Computed values

Zr6C5N [P-31m] | r2SCAN meta-GGA (remark: doubtful: it includes the strain energy of another functional's geometry) | ΔH_mix relative to ZrN (P63/mmc) and ZrC (P63/mmc): 9.794 meV per atom